Computed values

* tetragonal ordered Zn₀.₅Cd₀.₅O (P4/mmm), +2.4% biaxial strain in the (100) plane: r2SCAN (remark: without LO-TO splitting) highest zone-center phonon frequency 441 cm-1